{"formula": "Nb2Ni3RhAl6", "sg": "I4mm", "case": "at 10 GPa", "xc": "hybrid DFT (HSE06)", "calculated energy gap [eV]": 0.00}
{"formula": "ZnHfN2", "sg": "P3m1", "case": "+4.5% uniaxial strain along [0001]", "xc": "DD-r²SCANH", "calculated energy gap [eV]": 3.21}
{"formula": "LuScIn4S8", "sg": "C2/m, No. 12", "case": "ε_biax = -3% in the (010) plane", "xc": "HISS", "calculated energy gap [eV]": 0.00}
{"formula": "Ti2GaN", "sg": "R-3m, No. 166", "case": "at 5 gigapascals", "xc": "hybrid DFT (HSE06)", "calculated energy gap [eV]": 0.00}